{"compound": "MgZn4O5", "space_group": "I-4m2", "method": "WC", "mean electron effective mass [electron masses]": 0.19}
{"compound": "CaYScTe2Se2", "space_group": "P2/m", "method": "optB88-vdW", "remark": "doubtful", "mean electron effective mass [electron masses]": 0.40}
{"compound": "Ta3VO10", "space_group": "Pm", "system": "at 10 GPa", "method": "GLLB-SC", "remark": "doubtful", "mean electron effective mass [electron masses]": 2.78}
{"compound": "CsCu2Cl3", "space_group": "Cmcm", "method": "GLLB-SC", "mean electron effective mass [electron masses]": 0.50}
{"compound": "K2TaNbO6", "space_group": "P4/mmm", "system": "+1.8% shear strain between [001] and [100]", "method": "DFT-LDA", "remark": "doubtful", "mean electron effective mass [electron masses]": 0.39}
{"compound": "anatase hafnium(IV) oxide", "space_group": "I41/amd", "method": "rev-vdW-DF2", "mean electron effective mass [electron masses]": 0.60}
{"compound": "Sn3Pb3SeS2Te3", "space_group": "Cm", "method": "GLLB-SC", "mean electron effective mass [electron masses]": 0.17}
{"compound": "potassium metatantalate", "space_group": "Pm-3m", "system": "-3% (001) biaxial strain", "method": "GGA-PBEsol", "mean electron effective mass [electron masses]": 0.37, "experiment": "unstrained KTaO3 (perovskite, Pm-3m): electron mass = 0.8 m_e (density-of-states, Seebeck coefficient)"}